Calculated properties

r²SCAN predicts that ThBi2 (space group Pnma, orthorhombic) has a net magnetization of 0.00 μ_B/atom.
r²SCAN+rVV10 predicts that the (11-20) surface of CdInSbTe (space group R3m) has an ionization potential of 5.11 eV.
r²SCAN gives Sc17TiMo3O36 (space group P1, triclinic) (remark: the magnetic order is undecided) a net magnetization of 0.02 μ_B/atom.
DD-r²SCANH with spin-orbit coupling predicts that Ba3V4O13 (space group C2/c, monoclinic) has a DD-r2SCANH minimum direct gap minus fundamental gap of 0.04 eV.
r²SCAN+rVV10 predicts that AuGa15Se40 (space group P1, triclinic) has a shear modulus μ of 13 GPa and a Young's modulus of 32 GPa.
r²SCAN+rVV10 gives CdInPSe (space group R3m, rhombohedral) a K_0 of 62 GPa.
HSE06 gives RbAg2CuTe2 (space group C2/m, monoclinic) a calculated E_g (direct) of 1.12 eV and a calculated band-gap energy (incl. SOC) of 1.02 eV.
r²SCAN gives the BaGe4O9 (11-21) surface (space group P321, trigonal) a specific surface energy of 0.91 J/m^2.
PBEsol+U+V (U and V by linear response) predicts that SrNiTeO6 (space group P312, trigonal) (element: Ni) has a maximum atomic moment m_max within PBEsol+U+V of 0.00 Bohr magnetons.
r²SCAN predicts that Ag4Cd3Sn (space group Pmma, orthorhombic) has a volume of 19.4 A^3/atom.
r²SCAN gives MoMn3B4 (space group Pm, monoclinic) a volume of 9.1 A^3/atom.
r²SCAN gives ScMo2O6 (space group P42/mnm) a shear modulus μ of 94 GPa and a Young's modulus of 249 GPa.
r²SCAN predicts that Ge2SiO6 (space group C2/c, monoclinic) has a formation energy per atom of -2.14 eV atom⁻¹.
r²SCAN predicts that Al2SiTe (space group C2/m, monoclinic) has a volume of 26.5 A^3/atom.
Experimentally, V2O5 (Pmmn) has a band gap of 2.4 eV. r²SCAN+rVV10 predicts that V2O5 (space group C2/m, monoclinic) has a calculated energy gap of 1.91 eV.
Measurements on Mg (P63/mmc) find a density of 1.74 g/cm³ (cast). Measurements on Mg (hcp, P63/mmc) find a cohesive energy of 1.52 eV per atom. r²SCAN predicts that fcc Mg has a calculated density of 1.78 g/cm³, a crystal binding energy relative to isolated atoms of 1.69 eV atom⁻¹ and a total density of states (TDOS) at E_F of 0.431 per eV per atom.
r²SCAN0 gives Ba8Zr7TiO24 (space group P4mm, tetragonal) a calculated density of 6.26 g/cm³.
r²SCAN gives the Nb5Mo (110) surface (space group C2/m, monoclinic) a work function Φ of 3.78 eV.
band alignment (HSE06, as a correction to r²SCAN+U+rVV10) predicts that the BiGaO3 (010) surface (space group Pnma, orthorhombic) (remark: about 1.0 eV more on a face of like energy) has a hole barrier height Φ_h from CdTe (HSE06, most stable facet) of 0.10 eV and a lower of the HSE06 electron and hole injection barriers from CdTe of 0.10 eV.
r²SCAN+rVV10 gives a neutral Se vacancy in Ta2Pt3Se8 (space group Pbam) (Se-rich) a formation enthalpy of 2.42 eV.
r²SCAN gives Hf2CuGa3 (space group Cm) a shear modulus μ of 72 GPa and a Young's modulus of 184 GPa.
r²SCAN, Reuss's bound at 300 K gives BaY2O4 (space group Pnma, orthorhombic) a r2SCAN Reuss-averaged bulk modulus at 300 K of 118.8 GPa.
r²SCAN predicts that the Sc2MgN (10-17) surface (space group R-3m, rhombohedral) has a work function Φ of 3.12 eV.
HSE06+D3 gives RbTaSBr4 (space group C2) (element: Li) a mean binding energy of lithium atoms in the host's interstices of 1.69 eV, an average open-circuit voltage (OCV) for Li insertion of 1.69 V, a volumetric swelling on lithium uptake of 10.0 %, an E_hull of the Li-filled phase (that phase excluded from the hull) of 238 meV atom⁻¹ and a calculated bandgap of the Li-filled structure of 1.19 eV.